## B2 MgAu (space group Pm-3m)
DFT-PBEsol results
near-Fermi-level density of states (DOS, window half-width ≈ 0.4 eV): 0.274 states/eV per atom

## face-centered cubic platinum
PW91 results
remark: doubtful
near-Fermi-level density of states (DOS, window half-width ≈ 0.4 eV): 1.563 states/eV per atom

## Lu (space group P63/mmc)
r2SCAN+rVV10 results
near-Fermi-level density of states (DOS, window half-width ≈ 0.4 eV): 1.448 states/eV per atom

## PdGe (palladium monogermanide) (space group P63/mmc)
DFT-r2SCAN results
near-Fermi-level density of states (DOS, window half-width ≈ 0.4 eV): 0.420 states/eV per atom